DFT results

| Formula | System | Method | Distance from the Ru atom to its nearest neighbour, Sb (charge +1) [Å] | Displacement of the Ru atom from the lattice site (charge +1) [Å] | Distance from the Ru atom to its nearest neighbour, Sb (charge 0) [Å] | Displacement of the Ru atom from the lattice site (charge 0) [Å] | Distance from the Ru atom to its nearest neighbour, Sb (charge -1) [Å] | Displacement of the Ru atom from the lattice site (charge -1) [Å] |
|---|---|---|---|---|---|---|---|---|
| B3 aluminum antimonide | ruthenium substitutional on aluminum | DD-RSH-CAM | 2.56 | 0.10 | 2.58 | 0.06 | 2.59 | 0.02 |